r2SCAN+rVV10 run on C16H14CaO8 (C2/c) finished: average Ca Bader charge = 1.67 e, average H Bader charge = 0.24 e, average C Bader charge = 0.32 e, average O Bader charge = -1.27 e
r2SCAN+U run on CsCoRhF6 (Imma) finished: average Cs Bader charge = 0.95 e, average Co Bader charge = 1.57 e, average Rh Bader charge = 1.68 e, average F Bader charge = -0.70 e
r²SCAN run on Ru2ZnSi2 (P4/mbm) finished: average Ru Bader charge = -0.86 e, average Zn Bader charge = 0.44 e, average Si Bader charge = 0.64 e
r²SCAN run on SrAgZnGa2 (I-4m2) finished: average Sr Bader charge = 1.39 e, average Ag Bader charge = -0.56 e, average Zn Bader charge = -0.14 e, average Ga Bader charge = -0.34 e
r²SCAN run on Ti2NbGa (P4/mmm) finished: average Ti Bader charge = 0.91 e, average Nb Bader charge = -0.47 e, average Ga Bader charge = -1.35 e
r²SCAN run on CoIrZnAl (F-43m) finished: average Co Bader charge = -0.28 e, average Ir Bader charge = -2.24 e, average Zn Bader charge = 0.43 e, average Al Bader charge = 2.09 e
r²SCAN run on Zn2VN3 (Cmc21) finished: average Zn Bader charge = 1.16 e, average V Bader charge = 1.99 e, average N Bader charge = -1.44 e
r2SCAN+U run on AgCuSbO4 (Imma) finished: average Ag Bader charge = 0.68 e, average Cu Bader charge = 1.19 e, average Sb Bader charge = 2.98 e, average O Bader charge = -1.21 e